DFT results

formula & theory & bare intraband plasma frequency ħω_p [eV] & lowest plasmon energy [eV] & solar absorptance of an opaque sample [%] & visible light transmittance of a 10 nm film [%] & average imaginary part of the interband relative permittivity (800–2500 nm) \\
\hline
B2 RhGa & r²SCAN & 5.28 & 19.51 & 47 & 27 & 17 \\